Compound & System & Functional & Remark & Core-level Al 2p binding-energy shift (relative to the perfect crystal) [eV] \\
\hline
wurtzite AlN & Ag dopant on an Al site, charge -2, atom: Al with 4 N at 1.80 to 1.91 Å, 3.1 Å from the defect & PBEsol ΔSCF on r²SCAN geometries & such values missed their lab check, which had only other elements & -1.17 \\
alpha-Al$_2$O$_3$ & pair made of an interstitial H atom and a Ga dopant on an Al site, charge -1, atom: Al with 1 H at 1.75 Å and 6 O at 1.87 to 2.09 Å, 1.8 Å from the defect & PBEsol ΔSCF on r²SCAN geometries & such values missed their lab check, which had only other elements & -0.36 \\